Computed values

PBE0 run on SrPb3F8 (strontium lead fluoride) in R-3m, #166 finished: calculated band gap = 6.68 eV